Simulation summary

1. LN-type O3TiZn: r²SCAN total magnetic moment per atom 0.0 Bohr magnetons per atom
2. TbCoO3 (space group Pnma): r²SCAN+rVV10 (remark: 4f moments left out) total magnetic moment per atom 0.0 Bohr magnetons per atom
3. Al2CS (space group P-3m1): r²SCAN+rVV10 total magnetic moment per atom 0.0 Bohr magnetons per atom
4. orthorhombic cobalt gallium germanide (Co6Ga5Ge) (space group Cmmm, No. 65): r²SCAN total magnetic moment per atom 0.0 Bohr magnetons per atom
5. tetragonal As16Be8NbSi4Sn3 (space group I-4, No. 82): r²SCAN (remark: the magnetic order is undecided) total magnetic moment per atom 0.0 Bohr magnetons per atom
6. Mo24GaSi7 (space group Im-3): r²SCAN total magnetic moment per atom 0.0 Bohr magnetons per atom
7. monoclinic CoO6Sb2Tc (space group C2/c, No. 15): r²SCAN+U total magnetic moment per atom 0.0 Bohr magnetons per atom
8. ZrTaSi (space group Pnma): r²SCAN total magnetic moment per atom 0.0 Bohr magnetons per atom
9. tetragonal perovskite HfO3Sr: r²SCAN+rVV10 total magnetic moment per atom 0.0 Bohr magnetons per atom
10. Ag16Cd7Ge8IrTe8Se24 (space group P1): r²SCAN+rVV10 (remark: the magnetic order is undecided) total magnetic moment per atom 0.0 Bohr magnetons per atom
11. tetragonal Mn-Pd-Ga-Al compound Mn3Pd9Ga3Al (space group P4/mmm, No. 123): r²SCAN (remark: the magnetic order is undecided) total magnetic moment per atom 0.8 Bohr magnetons per atom
12. Hg3Cd8ReTe12 (space group P1): r²SCAN+rVV10 total magnetic moment per atom 0.1 Bohr magnetons per atom
13. rhombohedral manganese titanium selenide (MnTi3Se8) (space group R-3m, No. 166): r²SCAN+rVV10 total magnetic moment per atom 0.3 Bohr magnetons per atom
14. Si8Te7S (space group P-1): r²SCAN+D4 total magnetic moment per atom 0.0 Bohr magnetons per atom
15. orthorhombic Sm-Ir-In compound SmIrIn2 (space group Cmcm, No. 63): r²SCAN+rVV10 (remark: 4f moments left out) total magnetic moment per atom 0.0 Bohr magnetons per atom
16. orthorhombic C2GeZr4 (space group Cmcm, No. 63): r²SCAN+rVV10 total magnetic moment per atom 0.0 Bohr magnetons per atom
17. Fe47CuGe16 (space group I4/mmm): r²SCAN total magnetic moment per atom 1.9 Bohr magnetons per atom
18. tetragonal samarium beryllium gallium oxide (Sm2BeGa2O7) (space group P-42_1m, No. 113): r²SCAN (remark: 4f moments left out) total magnetic moment per atom 0.0 Bohr magnetons per atom
19. orthorhombic strontium manganese titanium oxide (Sr2MnTiO5) (space group Ima2, No. 46): r²SCAN+U total magnetic moment per atom 0.0 Bohr magnetons per atom
20. hexagonal nickel germanide (Ni3Ge) (space group P6_3/mmc, No. 194): r²SCAN total magnetic moment per atom 0.0 Bohr magnetons per atom
21. monoclinic lanthanum tantalum oxide (LaTaO4) (space group P2/c, No. 13): r²SCAN+rVV10 total magnetic moment per atom 0.0 Bohr magnetons per atom
22. rhombohedral titanium vanadium oxide (TiVO3) (space group R3c, No. 161): r²SCAN total magnetic moment per atom 0.0 Bohr magnetons per atom
23. monoclinic manganese selenide (Mn2Se3) (space group C2/m, No. 12): r²SCAN total magnetic moment per atom 1.6 Bohr magnetons per atom
24. orthorhombic In3SbSe2 (space group Immm, No. 71): r²SCAN total magnetic moment per atom 0.0 Bohr magnetons per atom
25. monoclinic N2OS3 (space group Cc, No. 9): r²SCAN+rVV10 total magnetic moment per atom 0.0 Bohr magnetons per atom
26. orthorhombic lanthanum magnesium iodide (LaMgI5) (space group Cmcm, No. 63): r²SCAN+rVV10 total magnetic moment per atom 0.0 Bohr magnetons per atom
27. orthorhombic Fe-Ir compound Fe5Ir3 (space group Cmmm, No. 65): r²SCAN total magnetic moment per atom 2.3 Bohr magnetons per atom
28. CuAlO2 (space group I-42d): HSE06 total magnetic moment per atom 0.0 Bohr magnetons per atom
29. orthorhombic lutetium silver selenide (LuAgSe2) (space group P2_12_12_1, No. 19): r²SCAN+rVV10 total magnetic moment per atom 0.0 Bohr magnetons per atom
30. TiTe (space group P63/mmc): r²SCAN (remark: the magnetic order is undecided) total magnetic moment per atom 0.0 Bohr magnetons per atom
31. monoclinic As16P16Si16SrZn15 (space group C2, No. 5): r²SCANh total magnetic moment per atom 0.0 Bohr magnetons per atom
32. Lu12MnTa3O28 (space group C2): r²SCAN (remark: the magnetic order is undecided) total magnetic moment per atom 0.0 Bohr magnetons per atom